Computed values

DFT (r2SCAN) run on Ta5Ga2Sb in Fmmm finished: real relative permittivity (n² − k²) at 633 nm = 5.2, dielectric loss factor ε″ at 633 nm wavelength = 23
r2SCAN+rVV10 run on triclinic BaGa2GeSe6 in P1, triclinic finished: mean Ba Bader volume = 29.6 Å^3, mean Ga Bader volume = 14.2 Å^3, mean Ge Bader volume = 15.3 Å^3, mean Se Bader volume = 32.0 Å^3